Q: What does PBEsol give for ordered Mg0.5Zn0.5O (space group Ima2, #46) (+0.75% uniaxial strain along [010])?
A: The a-axis length is 6.454 Å, the unit-cell edge length b is 6.474 Å, the c lattice constant is 9.099 Å, the density ρ is 4.252 g/cm³, the average nearest-neighbor distance is 1.970 Å and the minimum first-shell distance around O is 1.962 Å.

Q: What does SCAN give for ordered AlAs0.5P0.5 (space group P-4m2, #115) (remark: without LO-TO splitting)?
A: The highest Γ-point phonon frequency is 420 cm⁻¹.